non-crystalline In–Ga–Zn oxide with [In]:[Ga]:[Zn] = 1:4:1, O atom (bonded to 1 In and 2 Ga; 2.69 Å from the defect) at an O vacancy holding one H (charge -1; as H on metal; the missing O was bonded to 3 Ga and 1 Zn; nearest metals Ga at 1.5 Å, Ga at 1.8 Å, Zn at 2.2 Å, Ga at 2.4 Å and Zn at 3.4 Å) / LAK on r2SCAN geometries (remark: such values missed their lab check; a learned potential made the glass; it may ionize in a larger cell; metals trap two of the electrons, and in HSE06 such forms are almost never as stable as charge +1) / quadrupole coupling C_Q of ¹⁷O 3.50 MHz
amorphous InGaO_x (In/Ga = 1/2), O atom (bonded to 2 In and 1 Ga; 2.71 Å from the defect) at an O vacancy holding one H (charge -1; as H on metal; the missing O was bonded to 3 In and 1 Ga; nearest metals Ga at 1.8 Å, In at 2.2 Å, In at 2.4 Å, In at 2.7 Å and Ga at 2.8 Å) / HSE06 on r2SCAN geometries (remark: such values missed their lab check; a learned potential made the glass; metals trap two of the electrons, and in HSE06 such forms are almost never as stable as charge +1; includes a lasting rearrangement of the glass) / quadrupole coupling C_Q of ¹⁷O 5.35 MHz
amorphous GaZnO_x (Ga/Zn = 5/1), O atom (neighbours Ga at 1.82 Å (which has 4 O), Ga at 1.91 Å (5 O), Ga at 1.95 Å (5 O); 3.56 Å from the defect) at an O vacancy holding one H (charge -1; as H on metal; the missing O was bonded to 3 Ga; nearest metals Ga at 1.8 Å, Ga at 1.8 Å, Ga at 2.5 Å, Ga at 3.4 Å and Ga at 3.7 Å) / HSE06 on r2SCAN geometries (remark: such values missed their lab check; a learned potential made the glass; metals trap two of the electrons) / quadrupole coupling C_Q of ¹⁷O 5.33 MHz / field-gradient asymmetry η 0.41
amorphous InZnO_x (In/Zn = 1/1), O atom (bonded to 3 Zn at 1.91 to 1.95 Å), pristine structure from quench run 5 / HSE06 on r2SCAN geometries (remark: such values missed their lab check; a learned potential made the glass) / quadrupole coupling C_Q of ¹⁷O -4.01 MHz
amorphous GaZnO_x (Ga/Zn = 2/1), O atom (bonded to 3 Ga; 2.47 Å from the defect) at an O vacancy (charge 0; the missing O was bonded to 2 Ga and 2 Zn; nearest metals Zn at 1.6 Å, Zn at 1.6 Å, Ga at 1.9 Å, Ga at 2.5 Å and Ga at 3.5 Å) / DFT-r2SCAN (remark: such values missed their lab check; a learned potential made the glass) / quadrupole coupling C_Q of ¹⁷O 4.25 MHz / field-gradient asymmetry η 0.28
amorphous InGaO_x (In/Ga = 1/5), O atom (bonded to 1 In and 3 Ga; to 1 In and 2 Ga without the defect; 2.87 Å from the defect) at interstitial H (charge -1; as H on metal; nearest metals Ga at 1.5 Å, Ga at 2.6 Å, Ga at 2.7 Å, In at 2.8 Å and Ga at 3.1 Å) / HSE06 on r2SCAN geometries (remark: such values missed their lab check; a learned potential made the glass; usually not the lowest form at this charge; includes a lasting rearrangement of the glass) / quadrupole coupling C_Q of ¹⁷O -2.38 MHz
amorphous In-Ga-Zn oxide (In:Ga:Zn = 4:1:1), O atom (bonded to 2 In and 1 Ga; 3.90 Å from the defect) at interstitial H (charge -1; as a hydroxyl; nearest metals In at 2.6 Å, In at 2.7 Å, In at 2.8 Å, Zn at 3.2 Å and In at 3.2 Å) / LAK on r2SCAN geometries (remark: such values missed their lab check; a learned potential made the glass; it may ionize in a larger cell; metals trap two of the electrons, and in HSE06 such forms are almost never as stable as charge +1) / quadrupole coupling C_Q of ¹⁷O 5.08 MHz
amorphous InZnO_x (In/Zn = 1/3), O atom (bonded to 1 In and 3 Zn; 3.71 Å from the defect) at interstitial H (charge -1; as a hydroxyl; nearest metals Zn at 2.3 Å, Zn at 2.5 Å, Zn at 2.7 Å, In at 2.7 Å and In at 2.7 Å) / HSE06 on r2SCAN geometries (remark: such values missed their lab check; a learned potential made the glass; it may ionize in a larger cell; metals trap two of the electrons, and in HSE06 such forms are almost never as stable as charge +1) / quadrupole coupling C_Q of ¹⁷O 1.38 MHz
non-crystalline In–Ga–Zn oxide with [In]:[Ga]:[Zn] = 1:1:4, O atom (bonded to 3 Zn at 1.90 to 1.94 Å), pristine structure from quench run 5 / DFT-r2SCAN (remark: such values missed their lab check; a learned potential made the glass) / quadrupole coupling C_Q of ¹⁷O 3.64 MHz / field-gradient asymmetry η 0.68
non-crystalline In–Ga–Zn oxide with [In]:[Ga]:[Zn] = 3:2:1, O atom (bonded to 3 In at 2.06 to 2.15 Å), pristine structure from quench run 8 / DFT-r2SCAN (remark: such values missed their lab check; a learned potential made the glass) / quadrupole coupling C_Q of ¹⁷O -4.42 MHz / field-gradient asymmetry η 0.78
amorphous InZnO_x (In/Zn = 1/5), O atom (bonded to 4 Zn; 3.53 Å from the defect) at interstitial H (charge +1; as a hydroxyl; nearest metals In at 2.5 Å, Zn at 2.5 Å, Zn at 2.6 Å, Zn at 2.8 Å and Zn at 2.8 Å) / DFT-r2SCAN (remark: such values missed their lab check; a learned potential made the glass; includes a lasting rearrangement of the glass; the sign means little, as η is near 1) / quadrupole coupling C_Q of ¹⁷O 1.99 MHz / field-gradient asymmetry η 0.90
non-crystalline In–Ga–Zn oxide with [In]:[Ga]:[Zn] = 1:1:2, O atom (bonded to 2 Ga and 1 Zn; 3.40 Å from the defect) at an O vacancy holding one H (charge +1; as H on metal; the missing O was bonded to 1 Ga and 2 Zn; nearest metals Ga at 1.9 Å, Zn at 1.9 Å, Zn at 2.5 Å, Ga at 3.3 Å and Zn at 3.4 Å) / HSE06 on r2SCAN geometries (remark: such values missed their lab check; a learned potential made the glass) / quadrupole coupling C_Q of ¹⁷O 5.01 MHz